bare (110) surface of rutile SnO2, surface Sn atom (bonded to 5 O, and to O of the adsorbate; 1.5 Å below the adsorbate-free surface's top heavy atom; one of 2 alike) beside reacted HCOOH (split into CHO2 (on Sn) and H (on O)), surface coverage 0.78 nm⁻² by HSE06 ΔSCF on r2SCAN+rVV10 geometries (remark: its lab check passed, but had no case like this; its calibration, in a metal, may not carry over; other products may be lower) -> core-level Sn 3d5/2 binding energy (from the vacuum level of the adsorbate-free surface, calibrated to one measured line) 493.58 eV
Si(100)-2×1 surface saturated with H–Si–Si–OH dimers, all oriented the same way within a row, Sn atom (in C6H18N3Sn; bonded to 3 N, and to O of the surface) of the adsorbed product of the step O-H* + Sn(NMe2)4 → O-Sn(NMe2)3* + HNMe2, surface coverage 0.85 nm⁻² by PBEsol ΔSCF on r2SCAN+rVV10 geometries (remark: its lab check passed, but had no case like this; the surface is metastable, as it has a lower form; its calibration, in a metal, may not carry over; the product may have lower forms; less sure, as electrons probably drifted into a level that the hole pulls down) -> core-level Sn 3d5/2 binding energy (from the vacuum level of the adsorbate-free surface, calibrated to one measured line) 491.21 eV
bare (010) surface of NiSi (space group Pnma, b < a and b < c), Sn atom (bonded to 4 N, and to Si and Ni of the surface) of intact adsorbed Sn(NMe2)4, surface coverage 0.44 nm⁻² by r2SCAN ΔSCF on r2SCAN+rVV10 geometries (remark: its lab check passed, but had no case like this; the thin slab distorts; the surface is metastable, as it has a lower form; its calibration, in a metal, may not carry over; at best metastable, as a reacted form is lower) -> core-level Sn 3d5/2 binding energy (from the Fermi level, calibrated to one measured line) 485.17 eV
adsorbate-free cubic-phase TaN(100) with structural distortion, Sn atom (in C6H18N3Sn; bonded to 3 N, and to Ta of the surface) of reacted Sn(NMe2)4 (split into C6H18N3Sn (on Ta) and C2H6N (on Ta)), surface coverage 0.65 nm⁻² by RPBE ΔSCF on r2SCAN+rVV10 geometries (remark: its lab check passed, but had no case like this; the thin slab distorts; the surface is metastable, as it has a lower form; the slab is probably too thin, so it may be 0.4 eV off; its calibration, in a metal, may not carry over; other products may be lower) -> core-level Sn 3d5/2 binding energy (from the Fermi level, calibrated to one measured line) 486.42 eV